crystal, symmetry, system, functional, remark, result
Au2HgGeTe2S2, C2, on the lattice of Ag2HgGeTe2S2, PBEsol, -, average nearest-neighbour interatomic distance 2.485 Å; ⟨d⟩ from the Au site to its 4 NNs 2.715 Å
ZrWN2, "P-6, #174", "-3% biaxial strain in the (0001) plane, other dimensions held", r²SCAN, -, average nearest-neighbour interatomic distance 2.065 Å; shortest W–neighbor distance in the first coordination shell 1.972 Å; maximum first-shell W–neighbour separation r_max 2.117 Å
LiSc4Co2, "R-3m, #166", on the lattice of LiSc4Ir2, PBEsol, -, average nearest-neighbour interatomic distance 2.713 Å; ⟨d⟩ from the Co site to its 11 NNs 2.876 Å
ordered Cd0.5Zn0.5O, "P3m1, #156", "+1% uniaxial strain along [1-100], other dimensions held", r²SCAN, -, average nearest-neighbour interatomic distance 2.041 Å; shortest Zn–neighbor distance in the first coordination shell 1.948 Å; maximum first-shell Zn–neighbour separation r_max 2.051 Å
PAt3, "R-3, #148", +0.75% biaxial strain in the (0001) plane, rev-vdW-DF2, doubtful: the cell may not be fully relaxed, average nearest-neighbour interatomic distance 2.766 Å; shortest P–neighbor distance in the first coordination shell 2.766 Å; maximum first-shell P–neighbour separation r_max 3.081 Å
half-Heusler YNiBi, F-43m, "+2% biaxial strain in the (001) plane, other dimensions held", r²SCAN, -, average nearest-neighbour interatomic distance 2.831 Å; shortest Bi–neighbor distance in the first coordination shell 2.831 Å; maximum first-shell Bi–neighbour separation r_max 2.831 Å
Fe3AlInSi3, "P-1, #2", "+2% biaxial strain in the (001) plane, other dimensions held", HSE06, -, average nearest-neighbour interatomic distance 2.325 Å; shortest Fe–neighbor distance in the first coordination shell 2.235 Å; maximum first-shell Fe–neighbour separation r_max 2.895 Å
YPd2Al3, "P6/mmm, #191", on the lattice of UPd2Al3, PBEsol, -, average nearest-neighbour interatomic distance 2.674 Å; ⟨d⟩ from the Y site to its 18 NNs 3.278 Å
Sr4PdCuZn2, "P-6m2, #187", on the lattice of Ba4PdCuZn2, rVV10, -, average nearest-neighbour interatomic distance 2.980 Å; ⟨d⟩ from the Sr site to its 6 NNs 3.328 Å
Zr3Pd5, P4/mmm, "+2.25% uniaxial strain along [110], other dimensions held", r²SCAN, -, average nearest-neighbour interatomic distance 2.794 Å; shortest Pd–neighbor distance in the first coordination shell 2.754 Å; maximum first-shell Pd–neighbour separation r_max 2.997 Å
ScTiN2, P4/mmm, on the lattice of ScZrN2, r²SCAN, -, average nearest-neighbour interatomic distance 2.270 Å; ⟨d⟩ from the Ti site to its 6 NNs 2.273 Å
scheelite-type barium molybdate, "I4_1/a, #88", "+3% uniaxial strain along [100], other dimensions held", HSE06, -, average nearest-neighbour interatomic distance 1.930 Å; shortest Ba–neighbor distance in the first coordination shell 2.761 Å; maximum first-shell Ba–neighbour separation r_max 2.865 Å
TiCo2Si6, P-3m1, "-3% biaxial strain in the (11-20) plane, other dimensions held", r²SCAN, -, average nearest-neighbour interatomic distance 2.258 Å; shortest Ti–neighbor distance in the first coordination shell 2.538 Å; maximum first-shell Ti–neighbour separation r_max 2.769 Å
molybdenum disulfide (MoS2), "R-3m, #166", on the lattice of NbS2, r2SCAN+D3(BJ), -, average nearest-neighbour interatomic distance 2.442 Å; ⟨d⟩ from the Mo site to its 6 NNs 2.442 Å
SbNSe, P21/c, "+2% biaxial strain in the (001) plane, other dimensions held", rev-vdW-DF2, -, average nearest-neighbour interatomic distance 2.095 Å; shortest N–neighbor distance in the first coordination shell 1.112 Å; maximum first-shell N–neighbour separation r_max 1.112 Å
Sr2ZrTiO6, P4/mmm, on the lattice of Ca2ZrTiO6, r²SCAN, -, average nearest-neighbour interatomic distance 2.122 Å; ⟨d⟩ from the Sr site to its 12 NNs 2.827 Å
SrPb2As2, "P-3m1, #164", on the lattice of SrCa2As2, r²SCAN, -, average nearest-neighbour interatomic distance 3.029 Å; ⟨d⟩ from the Pb site to its 4 NNs 3.052 Å
VSTe, "I2_12_12_1, #24", on the lattice of SnSTe, r²SCAN, -, average nearest-neighbour interatomic distance 2.338 Å; ⟨d⟩ from the V site to its 2 NNs 2.219 Å
Ag2NiPbO4, P2/m, on the lattice of Na2NiPbO4, r²SCAN, -, average nearest-neighbour interatomic distance 2.165 Å; ⟨d⟩ from the Ag site to its 6 NNs 2.448 Å
Sr6AlInO2, "Fm-3m, #225", "+1.5% biaxial strain in the (001) plane, other dimensions held", r²SCAN, -, average nearest-neighbour interatomic distance 2.831 Å; shortest O–neighbor distance in the first coordination shell 2.595 Å; maximum first-shell O–neighbour separation r_max 2.634 Å
La2Cu2O5, "Pbam, #55", "+2.4% biaxial strain in the (001) plane, other dimensions held", r²SCAN, -, average nearest-neighbour interatomic distance 2.051 Å; shortest Cu–neighbor distance in the first coordination shell 1.922 Å; maximum first-shell Cu–neighbour separation r_max 1.972 Å
yttrium tantalate (YTaO4), "P2/c, #13", on the lattice of TiTaO4, r²SCAN, -, average nearest-neighbour interatomic distance 1.921 Å; ⟨d⟩ from the Y site to its 6 NNs 2.238 Å
MnIr2Al3, "P4/mmm, #123", "-3.6% biaxial strain in the (110) plane, other dimensions held", PBEsol, -, average nearest-neighbour interatomic distance 2.455 Å; shortest Al–neighbor distance in the first coordination shell 2.419 Å; maximum first-shell Al–neighbour separation r_max 2.977 Å
HfV2CrN4, Cmmm, on the lattice of TiV2CrN4, PBEsol, doubtful, average nearest-neighbour interatomic distance 2.021 Å; ⟨d⟩ from the Hf site to its 6 NNs 2.131 Å
Hf4Se3Te5, -, sheet, r²SCAN, -, average nearest-neighbour interatomic distance 2.757 Å; thickness between the outermost atoms 3.641 Å; cell parameter a 3.916 Å; b-axis length 13.55 Å; ⟨d⟩ from the Hf site to its 6 NNs 2.807 Å
InGa6N4As3, "R3m, #160", "+1% biaxial strain in the (0001) plane, other dimensions held", r²SCAN, -, average nearest-neighbour interatomic distance 2.078 Å; shortest As–neighbor distance in the first coordination shell 2.339 Å; maximum first-shell As–neighbour separation r_max 2.638 Å
Nb2FeNi9, "P4/mmm, #123", on the lattice of Zr2FeNi9, r²SCAN, -, average nearest-neighbour interatomic distance 2.555 Å; ⟨d⟩ from the Nb site to its 12 NNs 2.597 Å
Cu3Mg, "Pm-3m, #221", on the lattice of Cu3Ag, PBEsol, -, average nearest-neighbour interatomic distance 2.627 Å; ⟨d⟩ from the Mg site to its 12 NNs 2.627 Å
Zr3Ti3GaBi2, "P-62m, #189", "+2.4% biaxial strain in the (0001) plane, other dimensions held", r²SCAN, -, average nearest-neighbour interatomic distance 2.798 Å; shortest Bi–neighbor distance in the first coordination shell 2.999 Å; maximum first-shell Bi–neighbour separation r_max 3.073 Å
Ti2RhNi8, "C2/m, #12", on the lattice of V2RhNi8, r²SCAN, -, average nearest-neighbour interatomic distance 2.432 Å; ⟨d⟩ from the Ti site to its 12 NNs 2.523 Å
SnMoS4, -, atomically thin sheet, r²SCAN, -, average nearest-neighbour interatomic distance 2.447 Å; thickness between the outermost atoms 3.158 Å; cell parameter a 5.756 Å; b-axis length 7.141 Å; ⟨d⟩ from the Sn site to its 6 NNs 2.645 Å
Nb7C2N5, Immm, "+2% biaxial strain in the (010) plane, other dimensions held", r²SCAN, -, average nearest-neighbour interatomic distance 2.202 Å; shortest N–neighbor distance in the first coordination shell 2.199 Å; maximum first-shell N–neighbour separation r_max 2.326 Å